Simulation summary

We ran RPBE//rev-vdW-DF2 on the reaction RuF* → Ru* + F* on Ru(0001) precovered with 9.8 NH per nm² (supercell area of 1.02 nm²) (remark: the barrier may be too high, as the path starts above the reactants' lowest state) and found that its activation barrier from the adsorbed reactant is 1.77 eV and its energy of the transition state less that on the clean surface, both relative to the gas is 1.61 eV.
When CH2CHO(ads) → CH2CO(ads) + H(ads) on the Mo(110) surface is calculated with RPBE//rev-vdW-DF2, the activation barrier from the adsorbed reactant is 0.56 eV.